We ran r²SCAN+rVV10 on single-layer MoS2 stacked on polar single-layer CuInP2S6 (commensurate 2×2 on 1×1 cell with the polar layer strained, on reversal of that layer's dipole to point toward MoS2 instead of away) (remark: not checked against measurements) and found that its change in energy is -1.70 meV/Å², its change in the electrostatic potential step (vacuum above minus below) is 0.982 V, its change in the valence band offset (MoS2's edge minus the polar layer's) is -0.446 eV, its change in the conduction band offset (MoS2's edge minus the polar layer's) is -0.513 eV and its change in the mean electrostatic potential at MoS2's atoms relative to the polar layer's is 0.481 V.
When a GaS monolayer on a polar α-In2Se3 monolayer (2×2 on √3×√3 cells, rotated by 30°, the polar layer strained to fit, as the polar layer's dipole switches from away from GaS to toward it) is calculated with HSE06-D3(BJ) on r²SCAN+rVV10 geometries (remark: not checked against measurements), the change in energy is 0.63 meV/Å² and the change in the electrostatic potential step (vacuum above minus below) is 2.635 V.
When the SnSe2/In2S3 heterobilayer with polar α-In2Se3-type In2S3 (commensurate 1×1 on 1×1 cell with the polar layer strained, on reversal of that layer's dipole to point toward SnSe2 instead of away) is calculated with HSE06-D3(BJ) on r²SCAN+rVV10 geometries (remark: not checked against measurements), the change in energy is 0.89 meV/Å² and the change in the electrostatic potential step (vacuum above minus below) is 3.389 V.
When monolayer MoS2 on a polar monolayer of CuGaP2Se6 (2×2 on 1×1 cells, the polar layer strained to fit, as the polar layer's dipole switches from away from MoS2 to toward it) is calculated with r²SCAN+rVV10 (remark: not checked against measurements), the change in energy is -1.51 meV/Å², the change in the electrostatic potential step (vacuum above minus below) is 0.678 V, the change in the valence band offset (MoS2's edge minus the polar layer's) is -0.291 eV, the change in the conduction band offset (MoS2's edge minus the polar layer's) is -0.332 eV and the change in the mean electrostatic potential at MoS2's atoms relative to the polar layer's is 0.306 V.
When single-layer MoSe2 stacked on polar single-layer CuBiP2Se6 (commensurate 2×2 on 1×1 cell with the polar layer strained, on reversal of that layer's dipole to point toward MoSe2 instead of away) is calculated with HSE06-D3(BJ) on r²SCAN+rVV10 geometries (remark: not checked against measurements; probably too large, from the D3 term), the change in energy is -2.74 meV/Å².
We ran rev-vdW-DF2 on monolayer PtSe2 on a polar monolayer of α-In2Se3-type Ga2S3 (1×1 on 1×1 cells, the polar layer strained to fit, as the polar layer's dipole switches from away from PtSe2 to toward it) (remark: not checked against measurements) and found that its change in energy is 2.43 meV/Å², its change in the electrostatic potential step (vacuum above minus below) is 2.399 V and its change in the mean electrostatic potential at PtSe2's atoms relative to the polar layer's is 1.084 V.
When monolayer WS2 on a polar monolayer of CuInP2S6 (2×2 on 1×1 cells, the polar layer strained to fit, as the polar layer's dipole switches from away from WS2 to toward it) is calculated with rev-vdW-DF2 (remark: not checked against measurements), the change in energy is -1.46 meV/Å², the change in the electrostatic potential step (vacuum above minus below) is 0.824 V, the change in the valence band offset (WS2's edge minus the polar layer's) is -0.373 eV, the change in the conduction band offset (WS2's edge minus the polar layer's) is -0.450 eV and the change in the mean electrostatic potential at WS2's atoms relative to the polar layer's is 0.397 V.
We ran optB86b-vdW on single-layer MoS2 stacked on polar single-layer CuBiP2S6 (commensurate 2×2 on 1×1 cell with the polar layer strained, on reversal of that layer's dipole to point toward MoS2 instead of away) (remark: not checked against measurements) and found that its change in energy is -1.13 meV/Å², its change in the electrostatic potential step (vacuum above minus below) is 0.535 V, its change in the conduction band offset (MoS2's edge minus the polar layer's) is -0.371 eV and its change in the mean electrostatic potential at MoS2's atoms relative to the polar layer's is 0.271 V.
When the SnS2/Ga2S3 heterobilayer with polar α-In2Se3-type Ga2S3 (commensurate 1×1 on 1×1 cell with the polar layer strained, on reversal of that layer's dipole to point toward SnS2 instead of away) is calculated with r²SCAN+rVV10 (remark: not checked against measurements), the change in energy is 0.52 meV/Å², the change in the electrostatic potential step (vacuum above minus below) is 3.024 V, the change in the valence band offset (SnS2's edge minus the polar layer's) is -1.512 eV, the change in the conduction band offset (SnS2's edge minus the polar layer's) is -1.618 eV and the change in the mean electrostatic potential at SnS2's atoms relative to the polar layer's is 1.486 V.
When the SnS2/Ga2Se3 heterobilayer with polar α-In2Se3-type Ga2Se3 (commensurate 1×1 on 1×1 cell with the polar layer strained, on reversal of that layer's dipole to point toward SnS2 instead of away) is calculated with rev-vdW-DF2 (remark: not checked against measurements; rough, as the gap is nearly or fully closed), the change in energy is -0.47 meV/Å², the change in the conduction band offset (SnS2's edge minus the polar layer's) is -0.561 eV and the change in the mean electrostatic potential at SnS2's atoms relative to the polar layer's is 0.532 V.
When the MoS2/Al2Se3 heterobilayer with polar α-In2Se3-type Al2Se3 (2×2 on √3×√3 cells, rotated by 30°, the polar layer strained to fit, as the polar layer's dipole switches from away from MoS2 to toward it) is calculated with r²SCAN+rVV10 (remark: not checked against measurements), the change in energy is 0.32 meV/Å², the change in the electrostatic potential step (vacuum above minus below) is 3.970 V and the change in the mean electrostatic potential at MoS2's atoms relative to the polar layer's is 1.966 V.
When a MoS2 monolayer on a polar α-In2Se3 monolayer (√7×√7 on 2×2 cells, rotated by 19°, the polar layer strained to fit, as the polar layer's dipole switches from away from MoS2 to toward it) is calculated with rev-vdW-DF2 (remark: not checked against measurements), the change in energy is 1.26 meV/Å², the change in the electrostatic potential step (vacuum above minus below) is 2.052 V, the change in the conduction band offset (MoS2's edge minus the polar layer's) is -0.968 eV and the change in the mean electrostatic potential at MoS2's atoms relative to the polar layer's is 0.970 V.